Si6GeC5 in Cm by PET-OMat-S (machine-learned potential) → enthalpy of mixing ΔH_mix from the Imm2 end members SiGe and SiC 87.46 meV/atom